OH-terminated α-cristobalite SiO₂(101) bearing 4.9 single Si–OH groups per square nanometer, C atom (in C2H5Cl3W; bonded to 2 H, C and W) of the adsorbed product of the step O-WCl4* + BEt3 → O-WEtCl3* + BEt2Cl (earlier: WCl5 binds at O-H and loses Cl as HCl), adsorbed at a surface density of 0.61 × 10¹⁴ per cm² | PBEsol ΔSCF on r2SCAN+rVV10 geometries (remark: not checked against measurements; the product may have lower forms) | core-level C 1s binding-energy shift (relative to C bonded to 3 H and C in gaseous BEt3) -0.54 eV
clean surface of Al₂O₃ in the amorphous phase, C atom (bonded to 3 H and C) of intact adsorbed acetic acid, adsorbed at a surface density of 0.90 × 10¹⁴ per cm² | PBEsol ΔSCF on r2SCAN+rVV10 geometries (remark: not checked against measurements; one small patch, and a learned potential made the glass; at best metastable, as a reacted form is lower) | chemical shift ΔEb of the carbon 1s binding energy relative to carbon bonded to 3 hydrogen atoms and to carbon in AcOH vapour 0.28 eV
bare, unpassivated (1̄11) surface of the monoclinic polymorph of HfO₂, C atom (bonded to 3 H and N; C-N 1.45 Å; one of 9 alike) of intact adsorbed Ta(NMe2)5, adsorbed at a surface density of 0.76 × 10¹⁴ per cm² | r2SCAN ΔSCF on r2SCAN+rVV10 geometries (remark: not checked against measurements; partly dissociated, with a bond stretched by over 18%) | core-level C 1s binding-energy shift relative to C bonded to 3 H and N in gaseous Ta(NMe2)5 0.13 eV | initial-state part of the C 1s shift (relative to C bonded to 3 H and N in gaseous Ta(NMe2)5) 1.04 eV | final-state (screening) part of the C 1s shift (relative to C bonded to 3 H and N in gaseous Ta(NMe2)5) -0.91 eV